Formula  Space group  Theory  Remark  Result
InIr2Te3  P-3m1  r2SCAN+rVV10  -  Te 5s-band center vs. EF (occupied states) -11.52 eV; per-atom electron population of the occupied Te(5p) states 4.0; Te 5p-band center vs. EF (occupied states) -3.41 eV
InPt2SnSr  P4/nmm  r2SCAN  -  CIE 1976 lightness 82; redness (a*) -8; b* 12; metric chroma C*ab 14
H2I3O9Rb  P1  r2SCAN  -  bulk elastic modulus 23 GPa
Mg3MnS4  P2/c  HSE06  -  calculated bandgap energy 3.46 eV
Mo3Si4U2  P2_1/c  r2SCAN  -  shear modulus G 93.6 GPa; E 236 GPa; Poisson coefficient 0.26; theoretical density 9.58 g/cm³; K 163 GPa; elastic anisotropy (universal index) 0.24
Co3GaY4  Pmm2  r2SCAN  metallic, and in good metals electrons carry most of the heat  K/G 2.91; longitudinal elastic wave velocity (vl) 3.96 km s⁻¹; transverse elastic wave velocity vt 1.92 km s⁻¹; mean sound speed 2.16 km s⁻¹; characteristic Debye temperature Θ 231 K; minimum lattice thermal conductivity 0.56 W/m-K
HfPV  Pnma  r2SCAN  -  per-atom electron population of the occupied Hf(5d) states 3.3; Hf 5d-band center vs. EF (occupied states) -3.04 eV; per-atom electron population of the occupied V(3d) states 4.1; V 3d-band center vs. EF (occupied states) -2.02 eV; per-atom electron population of the occupied P(3p) states 3.7; P 3p-band center vs. EF (occupied states) -5.01 eV
Ce4Te3S4  C2/m  HSE06  -  calculated Eg (direct) 2.42 eV